Computed values

According to r2SCAN, orthorhombic Tl2Mn3Se4 (Ibam) has a density of 6.21 g/cm3, an energy relative to competing phases of -23 meV/atom and an atomization energy per atom of 3.46 eV per atom.